First-principles data

Calculations on the point defect Ni_Mn (next to 4 Al and 8 Mn) in Mn₂FeAl in P4mm, #99 (1 in 16) with r²SCAN+rVV10 (remark: doubtful: it includes the strain energy of another functional's geometry) yield a substitutional energy of -0.48 eV.

With DFT-r2SCAN, we obtain for Ti₂CoNi₂Si₄ in P3̄m1, #164 a lattice constant a of 3.868 Å and a length of lattice vector c of 9.576 Å.